orthorhombic BaSrPd$_{2}$Pb$_{6}$ intermetallic [#38]
functional: r2SCAN meta-GGA
density: 9.408 g/cm3
mean distance to the closest neighbouring atom: 2.925 Å
lattice constant a: 7.172 Å
lattice constant b: 7.185 Å
unit cell dimension c: 11.52 Å
avg. distance from Sr to its 17 NNs: 3.851 Å

monoclinic Mo$_{3}$TaSe$_{6}$Te$_{2}$ [#8]
functional: mBEEF
DOS near E$_{F}$ (about ±0.4 eV): 0.378 states/eV per atom

Sn2S3Te, Bi substituting for Sn (next to 4 S and 2 Te) in a sheet, 1 in 12
functional: r2SCAN+D3(BJ)
ΔE$_{sub}$: 1.2 eV

monoclinic scandium indium nitride Sc$_{2}$InN$_{3}$ [#15], (010) surface plane, 14.4 Å film
functional: HISS
valence band maximum below the vacuum level: 5.0 eV

orthorhombic Ba$_{2}$Au$_{5}$Ag$_{5}$ intermetallic [#47], $\mathrm{Ca_{Ba}}$ defect (next to 12 Ag and 6 Au), 1 in 4
functional: DFT-LDA
remark: doubtful: it includes the strain energy of another functional's geometry
ΔE$_{sub}$: 0.0 eV

cubic zinc cadmium selenide ZnCd$_{3}$Se$_{4}$ [#215], neutral $\mathrm{Cd_{Zn}}$ defect, 32-atom cell, from the pure elements
functional: r2SCAN meta-GGA
defect formation energy: 0.2 eV

AuSn2Sb [R3m], neutral Sn vacancy (site 1 of 2), 28-atom cell
functional: MS-B86bl
DOS near E$_{F}$ (about ±0.4 eV): 0.483 states/eV per atom

Pb2OF2 [P42/nmc], (100) surface, 12.3 Å film
functional: r2SCAN meta-GGA
valence band maximum below the vacuum level: 6.6 eV

rhombohedral cesium lanthanum telluride CsLaTe$_{2}$ [#160], (11$\bar{2}$0) surface plane, 7.0 Å film
functional: PBEsol+D3(BJ)
valence band maximum below the vacuum level: 3.7 eV

orthorhombic magnesium telluride MgTe$_{2}$ [#58], (010) surface plane, 7.0 Å film
functional: DFT-LDA
computed direct band gap: 0.697 eV

orthorhombic rubidium gold sulfide RbAuS$_{2}$ [#63]
functional: r2SCAN meta-GGA
CBM effective mass: 0.62 mₑ

monoclinic F5 K4 Rb1(110) surface [C2/m], thickness t = 10.8 Å
functional: HSE06 hybrid DFT
EA: 0.8 eV

orthorhombic HfAu$_{4}$Ga intermetallic [#65], (100) surface plane, 7.3 Å film
functional: r2SCAN+SOC
DOS near E$_{F}$ (about ±0.2 eV): 0.440 states/eV per atom

tetragonal MgNb$_{2}$Ir$_{3}$ intermetallic [#123], (110) surface plane, 8.2 Å film
functional: rVV10
remark: doubtful: it includes the strain energy of another functional's geometry
surface formation energy: 2.4 J m-2

orthorhombic Ga$_{2}$BaB$_{2}$O$_{7}$ [#63], neutral $\mathrm{V_{Ga}}$ defect, 24-atom cell, from the pure elements
functional: HSE06 hybrid DFT
remark: doubtful: it includes the strain energy of another functional's geometry
defect formation energy: 10.5 eV

hexagonal magnesium nitride Mg$_{3}$N$_{2}$ [#194], $\mathrm{S_{N}}$ defect (5-fold site), 1 in 28
functional: DFT-LDA
remark: doubtful: it includes the strain energy of another functional's geometry
ΔE$_{sub}$: 1.8 eV

monoclinic Hf$_{2}$CoSn intermetallic [#11], (010) surface plane, 7.2 Å film
functional: r2SCAN meta-GGA
mean distance to the closest neighbouring atom: 2.490 Å
slab thickness d between the centres of the outermost atoms: 6.092 Å
minimum interatomic distance: 2.362 Å

rhombohedral Mg$_{4}$Au$_{3}$In intermetallic [#166], (10$\bar{1}$0) surface plane, 6.8 Å film
functional: SG4
remark: doubtful: the cells may differ in a second way, such as a distortion that only some of them made, so their differences needn't come from the stated change
work function φ: 3.8 eV

tetragonal Pd$_{5}$Au$_{2}$Cu intermetallic [#139], neutral $\mathrm{V_{Cu}}$ defect, 32-atom cell
functional: HISS
DOS near E$_{F}$ (about ±0.4 eV): 0.508 states/eV per atom

monoclinic In$_{8}$P$_{3}$AsSb$_{4}$ [#6], neutral $\mathrm{V_{In}}$ defect (site 3 of 8), 32-atom cell, from the pure elements
functional: r2SCAN meta-GGA
defect formation energy: 3.1 eV

monoclinic zinc cadmium tungsten selenide ZnCdW$_{2}$Se$_{8}$ [#3]
functional: MS-PBEl
remark: doubtful: it includes the strain energy of another functional's geometry
formation enthalpy: -0.1 eV/atom

trigonal scandium zirconium nitride Sc$_{2}$ZrN$_{3}$ [#164]
functional: DFT (PBEsol)
lowest zone-centre optic mode frequency (negative when imaginary): 165.6 cm-1

Hf3Se [I-4]
functional: MACE-MPA-0 (machine-learned potential)
volume per atom: 20 Å3/atom

monoclinic SrMg$_{4}$In$_{8}$ intermetallic [#12], neutral $\mathrm{V_{In}}$ defect (14-fold site), 26-atom cell
functional: r2SCAN+rVV10
DOS near E$_{F}$ (about ±0.4 eV): 0.387 states/eV per atom

orthorhombic Cu$_{21}$SiGe$_{2}$ [#71]
functional: PET-MAD-S 1.6 (machine-learned potential)
K$_{0}$: 132 GPa

CaLa2Cu2O6 [I4/mmm], (101) surface, 7.4 Å film
functional: r2SCAN+D3(BJ)
surface formation energy: 1.3 J m-2

tetragonal Ta$_{2}$VW$_{3}$ intermetallic [#123]
functional: PET-OMat-S (machine-learned potential)
remark: without LO-TO splitting
highest-frequency Γ mode without LO–TO splitting: 289 cm-1

In3Se2S2 [C2/m], (010) surface, 3.9 Å film
functional: r2SCAN meta-GGA
work function φ: 5.6 eV

lanthanum bismuth oxide LaBiO$_{4}$, (001)-oriented film, about 10 Å thick (on the ordered crystal's own axes)
functional: HISS
computed bandgap energy: 2.5 eV

Sr2IrO3 [Immm]
functional: SevenNet-0 (machine-learned potential)
formation enthalpy: -2.0 eV/atom

triclinic cadmium zinc selenide Cd$_{5}$ZnSe$_{6}$ [#1]
functional: HSE06 hybrid DFT
lattice constant a: 4.285 Å
lattice constant b: 7.009 Å
unit cell dimension c: 11.38 Å

tetragonal silver gold vanadium sulfide Ag$_{2}$AuVS$_{4}$ [#121], (100) surface plane, 5.5 Å film
functional: HSE06 hybrid DFT
EA: 4.5 eV